The (021) surface of Li5Ni4GaTi2O12 (space group C2) was studied in r2SCAN meta-GGA (remark: may be polar), where its γ_surf equals 1.32 J/m^2. an O₄Ra₂Ti(011) slab (space group P2₁/c) was studied in r2SCAN meta-GGA, where its γ_surf equals 0.65 J/m^2. an Ag₂O₁₀PTi₂V(102̄) slab (space group P2₁) was studied in r2SCAN+rVV10, where its γ_surf equals 0.94 J/m^2. The (11-21) surface of YAlGe (space group P63/mmc) was studied in r2SCAN meta-GGA, where its γ_surf equals 0.92 J/m^2. an ordered Hg₀.₂₅Zn₀.₇₅S(100) slab (space group P4̄3m) was studied in r2SCAN+rVV10, where its γ_surf equals 0.81 J/m^2. a Nb₆Zr(213̄1) slab (space group R3̄) was studied in r2SCAN meta-GGA, where its γ_surf equals 2.22 J/m^2. a Fe₂Ni₃Pt₃(110) slab (space group Im3̄m) was studied in r2SCAN meta-GGA, where its γ_surf equals 2.23 J/m^2. Within r2SCAN+rVV10, a SnSr₃Te₄(310) slab (space group Pm3̄m) is found to have a γ_surf of 0.50 J/m^2.